Simulation summary

Calculations on Mg3BeSe4 [P-43m] with PBEsol yield a ΔH$_f$ of -1.07 eV per atom.
With AM05, we obtain for rhombohedral BaB$_2$PbO$_6$ [R$\bar{3}$, no. 148] (remark: doubtful: it includes the strain energy of another functional's geometry) a ΔH$_f$ of -2.09 eV per atom.
Calculations on tetragonal gallium orthophosphate (GaPO$_4$) [I$\bar{4}$, no. 82] with optB86b-vdW (remark: doubtful: it includes the strain energy of another functional's geometry) yield a ΔH$_f$ of -2.23 eV per atom. Measurements on GaPO4 (trigonal, P3121) find a formation enthalpy of -1413 kJ/mol.
Calculations on rhombohedral MgPb$_3$SnTe$_5$ [R3m, no. 160] with r2SCAN+SOC (remark: doubtful: it includes the strain energy of another functional's geometry) yield a ΔH$_f$ of -0.48 eV per atom.
With PBEsol, we obtain for cubic MgNiCuSn [F$\bar{4}$3m, no. 216] a ΔH$_f$ of -0.19 eV per atom.
With r2SCAN+rVV10, we obtain for monoclinic Na$_2$TeBr$_3$Cl$_3$ [Cm, no. 8] a ΔH$_f$ of -1.25 eV per atom.
Calculations on rhombohedral Nb$_2$AlC [R$\bar{3}$m, no. 166] with r²SCAN yield a ΔH$_f$ of -0.51 eV per atom.
Calculations on hexagonal TiRuAl [P$\bar{6}$2m, no. 189] with r²SCAN yield a ΔH$_f$ of -0.61 eV per atom.
Calculations on orthorhombic PbCdSe$_2$ [Pmc2$_1$, no. 26] with PET-OMAD-S (machine-learned potential) yield a ΔH$_f$ of -0.44 eV per atom.
With PET-OMat-S (machine-learned potential), we obtain for Ti2Pt3 [I4/mmm] a ΔH$_f$ of -0.83 eV per atom.
With PBEsol, we obtain for AuCdGaTe3 [Cm] a ΔH$_f$ of -0.23 eV per atom.
Calculations on orthorhombic InGa$_3$PAs$_3$ [Pmm2, no. 25] with PET-MAD-S 1.6 (machine-learned potential) yield a ΔH$_f$ of -0.43 eV per atom.
Calculations on rhombohedral In$_2$CO [R$\bar{3}$m, no. 166] with LDA yield a ΔH$_f$ of -0.07 eV per atom.
With MACE-MPA-0 (machine-learned potential), we obtain for trigonal BaLuO$_6$Br [P312, no. 149] a ΔH$_f$ of -1.60 eV per atom.
With SCAN+rVV10, we obtain for CaAsN [P21/m] a ΔH$_f$ of -0.85 eV per atom.
With PET-OMat-S (machine-learned potential), we obtain for tetragonal Pd$_4$Zn$_3$Al [I4/mmm, no. 139] a ΔH$_f$ of -0.65 eV per atom.